Computed values

According to RPBE on rescaled r2SCAN geometries, a free-standing 1.08 nm thick (0001) film of Os (P63/mmc) (5 atomic layers, with 7.7 Cl atoms/nm² adsorbed in an ordered layer on the top face) (remark: not checked against measurements; the adsorbed atoms are so close that they probably repel and overlap) has an E$_{ads}$ per Cl atom (vs. ½ Cl$_2$, negative = exothermic, ZPE excluded) of -1.15 eV.
At the r²SCAN level, a free-standing (112) slab, 1.09 nm thick, of tetragonal niobium phosphide (I4$_1$md) (10 atomic planes, different top and bottom terminations (top: Nb), ordered array of 3.4 Cl adatoms per nm² on the upper surface) (remark: not checked against measurements; magnetic here, unlike the bulk, perhaps spuriously) shows an E$_{ads}$ per Cl atom (vs. ½ Cl$_2$, negative = exothermic, ZPE excluded) of -3.32 eV.